Simulation summary

Mg4CuZn intermetallic (space group I422), (100) slab, t_film = 6.5 Å by PET-MAD-S 1.6 (machine-learned potential) => surface energy γ 1.09 J/m²
(010) Na5Cl4Br surface (space group C2/m), t_film = 8.0 Å by DFT (PBEsol) => surface energy γ 0.33 J/m²
Sr2Cu intermetallic (space group C2/m), (010) slab, t_film = 6.4 Å by DFT (PBEsol) => surface energy γ 0.57 J/m²
Hg2Zn3Se5 (mercury zinc selenide) (space group Imm2), (100) slab, t_film = 6.2 Å by DFT (PBEsol) => surface energy γ 0.34 J/m²
RhGa4 intermetallic (space group P-421c), (001) slab, t_film = 6.5 Å by hybrid DFT (HSE06) (remark: doubtful: it includes the strain energy of another functional's geometry) => surface energy γ 1.12 J/m²
AuAg intermetallic (space group Pmma), (001) slab, t_film = 15.0 Å by SevenNet-l3i5 (machine-learned potential) => surface energy γ 0.64 J/m²
ZrTiCu intermetallic (space group I4mm), (100) slab, t_film = 9.2 Å by r2SCAN+SOC (remark: doubtful: it includes the strain energy of another functional's geometry) => surface energy γ 2.14 J/m²
ZrTa2NbN4 (zirconium tantalum niobium nitride) (space group P4mm), (110) slab, t_film = 4.4 Å by r2SCAN+D3(BJ)-ATM+SOC (remark: doubtful: it includes the strain energy of another functional's geometry) => surface energy γ 1.64 J/m²